Calculated properties

Calculations on Mo incorporated on the Zr sublattice (MoZr) in ferroelectric orthorhombic ZrO₂ with r²SCAN with HSE06 band edges yield a number of unpaired electrons in the +2 charge state of 0.00, a number of unpaired electrons in the +1 charge state of 1, a number of unpaired electrons in the 0 charge state of 2, a number of unpaired electrons in the -1 charge state of 3, a number of unpaired electrons in the -2 charge state of 2 and a number of unpaired electrons in the -3 charge state of 1.

Calculations on Al on Si's site in MgAl2SiN4 in I-42m with r²SCAN with HSE06 band edges (remark: further charges may be stable) yield a number of unpaired electrons in the 0 charge state of 1 and a number of unpaired electrons in the -1 charge state of 0.00.

Calculations on N vacancy in Li8N2Te in I41md with r²SCAN with HSE06 band edges yield a number of unpaired electrons in the +3 charge state of 0.00, a number of unpaired electrons in the +2 charge state of 1, a number of unpaired electrons in the +1 charge state of 0.00 and a number of unpaired electrons in the 0 charge state of 1.

With r²SCAN with HSE06 band edges, we obtain for a Zn-on-Ca antisite (ZnCa) in scheelite-type CaZnF₄ (remark: further charges may be stable) a number of unpaired electrons in the +1 charge state of 1 and a number of unpaired electrons in the 0 charge state of 0.00.

With r²SCAN+rVV10 with HSE06 band edges, we obtain for a H-site vacancy (VH) in LiTlHPO₃ in C2, No. 5 a number of unpaired electrons in the +1 charge state of 0.00, a number of unpaired electrons in the -1 charge state of 0.00, a number of unpaired electrons in the -2 charge state of 1 and a number of unpaired electrons in the -3 charge state of 0.00.

With r²SCAN with HSE06 band edges, we obtain for N incorporated on the O sublattice (NO) in Ca₂Al₂O₅ in Fmmm, No. 69 (16n position, fractional coordinates 0.22, 0, 0.11) a number of unpaired electrons in the +1 charge state of 2, a number of unpaired electrons in the 0 charge state of 1 and a number of unpaired electrons in the -1 charge state of 0.00.

Calculations on Li incorporated on the Ca sublattice (LiCa) in pseudowollastonite (CaSiO₃) in C2/c, No. 15 (atomic position 4e: 0, 0.66, 0.25) with r²SCAN with HSE06 band edges (remark: further charges may be stable) yield a number of unpaired electrons in the 0 charge state of 1 and a number of unpaired electrons in the -1 charge state of 0.00.

With r²SCAN+rVV10 with HSE06 band edges, we obtain for Se vacancy in ε-InSe in P-6m2 (site 2i at 2/3 1/3 0.16) a number of unpaired electrons in the 0 charge state of 0.00 and a number of unpaired electrons in the -1 charge state of 1.

With r²SCAN+rVV10 with HSE06 band edges, we obtain for a Zn-site vacancy (VZn) in MgZnTeSe in R3m, No. 160 (remark: further charges may be stable) a number of unpaired electrons in the -1 charge state of 1 and a number of unpaired electrons in the -2 charge state of 0.00.

With r²SCAN with HSE06 band edges, we obtain for C incorporated on the O sublattice (CO) in anhydrite (CaSO₄) (8f (0, 0.2, 0.58)) a number of unpaired electrons in the +2 charge state of 0.00, a number of unpaired electrons in the +1 charge state of 1, a number of unpaired electrons in the 0 charge state of 0.00, a number of unpaired electrons in the -1 charge state of 1 and a number of unpaired electrons in the -2 charge state of 0.00.

Calculations on N on O's site in Al4B6O15 in R3 (site 9b at 0.15 0.12 0.86) with r²SCAN with HSE06 band edges (remark: further charges may be stable) yield a number of unpaired electrons in the 0 charge state of 1 and a number of unpaired electrons in the -1 charge state of 0.00.

With r²SCAN with HSE06 band edges, we obtain for N incorporated on the O sublattice (NO) in M'-YTaO₄ in P2/c, No. 13 (4g site at (0.27, 0.44, 0.99)) (remark: further charges may be stable) a number of unpaired electrons in the +3 charge state of 0.00, a number of unpaired electrons in the +2 charge state of 1, a number of unpaired electrons in the +1 charge state of 0.00, a number of unpaired electrons in the 0 charge state of 1 and a number of unpaired electrons in the -1 charge state of 0.00.

With r²SCAN with HSE06 band edges, we obtain for Cu on Zn's site in zinc-blende ZnS in F-43m (remark: further charges may be stable) a number of unpaired electrons in the 0 charge state of 1 and a number of unpaired electrons in the -1 charge state of 0.00.

Calculations on Mg incorporated on the Y sublattice (MgY) in Y₂OS₂ in P2₁/c, No. 14 (atomic position 4e: 0.08, 0.14, 0.32) with r²SCAN with HSE06 band edges (remark: further charges may be stable) yield a number of unpaired electrons in the 0 charge state of 1 and a number of unpaired electrons in the -1 charge state of 0.00.

Calculations on Mg incorporated on the Li sublattice (MgLi) in LiNbCl₆ in R-3, No. 148 with r²SCAN+rVV10 with HSE06 band edges (remark: further charges may be stable; The perfect crystal gains by a distortion that a defect or a carrier set off in another calculation, so it is probably unstable at 0 K, and these numbers are for the undistorted form) yield a number of unpaired electrons in the +1 charge state of 0.00 and a number of unpaired electrons in the 0 charge state of 1.

With r²SCAN with HSE06 band edges, we obtain for Si incorporated on the N sublattice (SiN) in ZnCN₂ in I-42d, No. 122 (remark: further charges may be stable) a number of unpaired electrons in the +3 charge state of 0.00, a number of unpaired electrons in the +1 charge state of 0.00, a number of unpaired electrons in the 0 charge state of 1 and a number of unpaired electrons in the -1 charge state of 0.00.

Calculations on La on Bi's site in α-Bi2O2(SeO3) in Aem2 (site 8d at 0.11 0.09 0.47) with r²SCAN+rVV10 with HSE06 band edges (remark: Its formation energy is below zero at every Fermi level, so either the crystal takes up this defect in bulk, or a competing phase that would limit it isn't listed) yield a number of unpaired electrons in the +3 charge state of 1, a number of unpaired electrons in the +2 charge state of 0.00 and a number of unpaired electrons in the 0 charge state of 0.00.

Calculations on interstitial Li in IrF3 in R-3c with r²SCAN with HSE06 band edges (remark: further charges may be stable) yield a number of unpaired electrons in the +1 charge state of 0.00 and a number of unpaired electrons in the 0 charge state of 1.

Calculations on Cl incorporated on the S sublattice (ClS) in Au₃SbS₃ in R3c, No. 161 with r²SCAN with HSE06 band edges yield a number of unpaired electrons in the +1 charge state of 0.00, a number of unpaired electrons in the 0 charge state of 1 and a number of unpaired electrons in the -1 charge state of 0.00.

With r²SCAN with HSE06 band edges, we obtain for Al incorporated on the Ge sublattice (AlGe) in CaGe₄O₉ in C2, No. 5 (4c site (0.22, 0.29, 0.32)) (remark: further charges may be stable) a number of unpaired electrons in the 0 charge state of 1 and a number of unpaired electrons in the -1 charge state of 0.00.

With r²SCAN with HSE06 band edges, we obtain for Ti incorporated on the Al sublattice (TiAl) in tetragonal Al₂S₃ (16h position, fractional coordinates 0, 0.02, 0.67) a number of unpaired electrons in the +1 charge state of 0.00, a number of unpaired electrons in the 0 charge state of 1 and a number of unpaired electrons in the -1 charge state of 2.

With r²SCAN with HSE06 band edges, we obtain for a Cu-site vacancy (VCu) in Cu₃P₄S₃Br₃ in Pnma, No. 62 (8d: 0.18, 0.02, 0.47) (remark: further charges may be stable) a number of unpaired electrons in the 0 charge state of 1 and a number of unpaired electrons in the -1 charge state of 0.00.

With r²SCAN+rVV10 with HSE06 band edges, we obtain for a Zn-on-Sb antisite (ZnSb) in CaZn₂Sb₂ in P-3m1, No. 164 a number of unpaired electrons in the -1 charge state of 0.00 and a number of unpaired electrons in the -2 charge state of 1.

With r²SCAN with HSE06 band edges, we obtain for F incorporated on the O sublattice (FO) in scheelite-type CaSeO₄ a number of unpaired electrons in the +1 charge state of 0.00, a number of unpaired electrons in the 0 charge state of 1 and a number of unpaired electrons in the -1 charge state of 0.00.